Simulation summary

- monoclinic HfO2 (P21/c), C on O's site next to a vacancy of O, on the O site with 4 Hf neighbours at a mean 2.20 Å and the O site with 3 Hf neighbours at a mean 2.08 Å, net spin 1 μB at charge +1 and 0 μB at charge 0: HSE06 hybrid DFT (remark: one charge is never the lowest (negative U); such barriers missed their lab check, and real ones can be far lower) classical capture barrier from the configuration-coordinate curves (electron capture at charge +1) 1.35 eV, Marcus capture barrier (electron capture at charge +1) 1.37 eV
- SiMe3Cl adsorbed on Si(111), with one OH on each top Si atom, molecular adsorption, coverage 0.87 nm⁻²: HSE06-D3//r²SCAN+rVV10 (remark: not checked against measurements; an idealized termination) adsorption energy (negative if bound) -0.46 eV
- α-cristobalite SiO₂(101) with 4.9 Si–H per nm², recoil ejection of Si from the surface, kick along the outward normal to the Si atom, which has 4 Si-O bonds to the surface and lies 2.36 Å below the highest atom, 1.63 nm² cell at 0 K, one trajectory after a recoil of 30.41 eV, the departing fragment being the kicked atoms with any ligands that hung on them, less any that have broken away: r²SCAN molecular dynamics force pulling the departing fragment back (at 37.11 fs) 4.80 eV/Å, force pulling the departing fragment back (at 46.88 fs) 3.51 eV/Å, force pulling the departing fragment back (at 60.88 fs) 4.01 eV/Å, force pulling the departing fragment back (at 97.14 fs) 0.32 eV/Å, force pulling the departing fragment back (at 127.14 fs) -2.92 eV/Å
- GaP(110), otherwise clean, reaction SiH3* → SiH2* + H* (decomposition of an adsorbed fragment; the group's H moves to a surface Ga atom that is two bonds from its site, and its Si atom bonds to a surface P atom that is three or more bonds from its site) at two bonded surface atoms (Ga-SiH3 and P-H), slab area 1.25 nm² per cell: transition-state theory on RPBE//r²SCAN+rVV10 (remark: r2SCAN+rVV10 missed its lab check on barriers) log10 of the rate constant of crossing the barrier in s⁻¹ (400 °C) 4.7, log10 of the rate constant of crossing the barrier in s⁻¹ (550 °C) 5.9, log10 of the rate constant of crossing the barrier in s⁻¹ (700 °C) 6.8
- gaseous XeF2, name: xenon difluoride: binary-encounter-Bethe (BEB) theory on G0W0 levels//ωB97X-D3(BJ) (remark: not checked against measurements) electron energy at the peak of the ionization cross section 94 eV
- palladium silicide (P6̄2m, hexagonal), ruthenium substitutional on silicon (Ru_Si), most stable of the symmetry-inequivalent sites: optB86b-vdW on r²SCAN geometries (remark: not checked against measurements) solution energy (against bulk Ru and bulk Si) 3.69 eV
- TaC (Fm-3m), S migration by the interstitial mechanism, at rest S takes a site of C and pushes that atom out, at the highest saddle for diffusion in three dimensions, S next to 4 C and 3 Ta: r2SCAN meta-GGA shortest S-C distance 1.77 Å, shortest S-Ta distance 2.23 Å, distance of S from the nearest ideal C site 1.55 Å, length of S's hop 1.68 Å
- alpha-aluminium oxide (R3̄c, rhombohedral), silicon–nitrogen defect pair (Si_Al–N_O), charge +1, spin 1/2, about C1 symmetry, nucleus: O with 4 Al at 1.85 to 2.03 Å, 2.72 Å from the atom with the most spin: HSE06 hybrid DFT principal ¹⁷O hyperfine value (smallest in size) -5.44 MHz, principal ¹⁷O hyperfine value (middle in size) -5.47 MHz, principal ¹⁷O hyperfine value (largest in size) -25.0 MHz, core-polarization part of the isotropic ¹⁷O hyperfine coupling 5.03 MHz
- molybdenum disilicide (I4/mmm, tetragonal), Fᵢ diffusion: PBEsol on rescaled r²SCAN geometries (remark: not checked against measurements) migration barrier for diffusion in three dimensions (without zero-point energy) 0.61 eV, migration barrier for diffusion in three dimensions (with zero-point energy from r2SCAN) 0.59 eV
- F⁻ production by DEA to gas-phase SnF₄(NH₃) with SnF₃(NH₃) as the neutral fragment: CCSD(T)//ωB97X-D3(BJ) (remark: not checked against measurements) thermochemical threshold energy at 0 K 1.59 eV
- β-Si3N4(0001) with 6.0 NH2 and 6.0 NH per nm², etch step (*N)HfF3 + HF(g) + H2O(g) → *NH + HfF4(g) + H2O(g) (HF breaking the last Hf-N back bond, with H2O as the proton's relay; once the site has reacted with 2 HF; Hf in place of the reacting Si atom; the site also has a dative bond to *NH2), 1.50 nm² cell: RPBE//r²SCAN+rVV10 (remark: not checked against measurements) co-adsorption energy of both molecules before reaction (negative if bound) -0.71 eV, reaction energy (from the separated reactants to the separated products) -0.54 eV, reaction energy (from the separated reactants to the adsorbed products, before desorption) -1.00 eV, desorption energy of both gaseous products 0.46 eV
- amorphous InGaZnO₄ surface with OH at an areal density of 6.9 nm⁻², Ti atom (in C6H15O3Ti; bonded to 3 O, and to 2 O of the surface) of the adsorbed product of the step O-Ti(OiPr)3* + H2O → O-Ti(OH)(OiPr)2* + iPrOH (earlier: Ti(OiPr)4 binds at O-H and loses OiPr as iPrOH), at a coverage of 0.86/nm²: HSE06 ΔSCF on r²SCAN+rVV10 geometries (remark: not checked against measurements; one small patch, and a learned potential made the glass; the surface is metastable, as it has a lower form; the product may have lower forms; less sure for a transition metal in a compound) core-level Ti 2p3/2 binding-energy shift (relative to Ti bonded to 4 O in gaseous Ti(OiPr)4) -0.01 eV
- wurtzite GaN (P63mc), Li on Ga's site next to Mn on Ga's site, charge 0, spin 1, about Cs symmetry, nucleus: Mn with 4 N at 1.71 to 1.84 Å, part of the defect and with the most spin: HSE06 hybrid DFT net spin on the atom (in its Voronoi cell) 2.192 electrons, net s spin on the atom (in its PAW sphere) 0.015 electrons, net p spin on the atom (in its PAW sphere) -0.003 electrons, net d spin on the atom (in its PAW sphere) 2.150 electrons
- clean InP(110) surface, reaction Ga(CH3)3(g) → Ga(CH3)2* + CH3* (dissociative adsorption; Ga(CH3)2 goes to the P atom and CH3 to the In atom) at two top atoms that face each other across a trough (bare In and bare P), slab area 1.47 nm² per cell: r²SCAN+rVV10 length of the new Ga-P bond in the product 2.41 Å, length of the new C-In bond in the product 2.26 Å
- Ge(111), with one H on each top Ge atom, etch step (*Ge)GeH3 + HF(g) → *GeH + GeH3F(g) (HF breaking the last Ge-Ge back bond), 1.25 nm² cell: HSE06-D3(BJ)//r²SCAN+rVV10 with a CCSD(T) cluster correction (remark: not checked against measurements) adsorption energy before reaction (negative if bound) -0.14 eV, reaction energy (from the separated reactants to the separated products) 0.23 eV, reaction energy (from the separated reactants to the adsorbed products, before desorption) 0.01 eV, desorption energy of the gaseous product 0.22 eV
- wurtzite aluminum nitride (P6₃mc, hexagonal), cadmium substitutional on aluminum (Cd_Al), charge 0, spin 1/2, about C3v symmetry, nucleus: Al with 4 N at 1.89 to 1.90 Å, 2.8 Å from the atom with the most spin: DD-PBE0 on HSE06 geometries quadrupole coupling eQVzz/h of ²⁷Al 1.39 MHz, net spin on the atom (in its Voronoi cell) -0.003 electrons
- amorphous In-Ga-Zn-O (In:Ga:Zn = 1:3:2), Ga atom (bonded to 4 O; 3.03 Å from the defect) at an O vacancy holding one H (charge +1; as H on metal; the missing O was bonded to 2 In, 1 Ga and 1 Zn; nearest metals In at 2.0 Å, Zn at 2.1 Å, In at 2.4 Å, Ga at 3.0 Å and Ga at 3.3 Å): r2SCAN meta-GGA (remark: not checked against measurements; a learned potential made the glass; without the cell's charged background, about 0.2 eV higher per unit of positive charge; with the core hole its sign may differ) initial-state Ga 1s binding-energy shift (relative to its element's mean in the defect-free film) 0.84 eV, initial-state Ga 1s binding-energy shift (relative to the same atom without the defect) 0.65 eV
- pristine InAs(110), band of the torsion of CH3 bonded to N (mixed with the In-N stretch of N bonded to two C and In; skeletal bend at N bonded to two C and In; one mode per cell) at the reacting site after the step SiMe3(NMe2) → SiMe3* + NMe2*, supercell cross-section 1.6 nm²: rev-vdW-DF2 (remark: not checked against measurements; the product may have lower forms) infrared intensity (per cell, field normal to the surface) 1.8 km/mol
- titanium (P6₃/mmc, hexagonal), unsupported 0.51-nm-thick nanosheet with (101̄0) faces, made, thickness 4 atomic layers, two Ti-terminated surfaces, each cut 0.85 Å above the underlying layer, T = 300 K, I ∥ [0001]: PBEsol on rescaled r²SCAN geometries (remark: not checked against measurements; a lower magnetic state may have been missed; functionals differ widely on its moments) ballistic conductance per width 6.27 G₀/nm, ballistic conductance per cross-sectional area 0.966 ×10¹⁵ S/m², ratio to the bulk's ballistic conductance per area 1.31, ratio to the bulk's conductivity (at the same constant relaxation time) 0.925, share of the ballistic conductance in the majority spin channel 44 %
- an O vacancy with added H near the interface of amorphous HfO2 on amorphous Al2O3, 0.1 Å into the amorphous Al2O3 from interface 1: HSE06 hybrid DFT (remark: one site in one model; one charge is only metastable; the glass itself may hold the carrier; the passivant doesn't stay bonded at the defect; the defect moves or rebonds away from this site; a nearby site is lower; a lower state of another sort isn't counted; includes a wider rearrangement of the stack; its depth differs with its charge; this method missed its lab check) transition level above valence band of amorphous HfO2 (+3/+2) 5.45 eV
- ordered AlSb₀.₇₅As₀.₂₅ (P4̄3m, cubic), interstitial potassium atom (Kᵢ), alloy with ordered site occupancies: HSE06 + a hydrogenic model with r²SCAN's band mass (remark: a lower state may be missing; spin-orbit coupling matters here, and is left out; this method missed its lab check) transition level above valence band (+1/0) 1.40 eV, transition level below conduction band (+1/0) 0.02 eV
- the reaction Ru(acac)2(CO)2* → Ru(acac)(CO)2* + acac* on Ru(10-15) precovered with 10.6 B per nm², 1.69 nm² cell, acac: acetylacetonate: rev-vdW-DF2 (remark: the barrier may be too high, as the path starts above the reactants' lowest state; the surface itself rearranges; the search may have missed a lower arrangement of the layer; DFT didn't follow the whole path) Ru-O distance in the transition state (breaking bond) 2.09 Å, magnitude of the transition state's imaginary frequency (rigid slab) 13 cm-1, net Bader charge on the adsorbate in the transition state -0.36 e, zero-point correction to the forward barrier -0.04 eV
- aqueous conversion of [Ag(NO3)2(H2O)2]⁻ (roughly seesaw, singlet, ligand bound by 2 O) to [Ag(NO3)2(H2O)]⁻ (seesaw, singlet, ligand bound by 3 O), balanced by liquid water; ligand, in any protonation state: nitrate: LC-ωPBE-D3(BJ)/SMD//B3LYP-D4 with no outer waters (remark: not checked against measurements) standard Gibbs energy change at 25 °C -13.7 kJ/mol
- Mo(C₆H₆)₂ on CO-precovered Mo(321) (6.6 CO/nm²), cell cross-section 1.67 nm^2: optB88-vdW//rev-vdW-DF2 (remark: the same calculation in rev-vdW-DF2 missed its lab check on clean surfaces; a bond is so stretched that an adsorbate may be little more than its pieces; an adsorbate's ring lies on the surface, and has nearly left its metal) change in adsorption energy from the clean surface (positive if weaker) 1.67 eV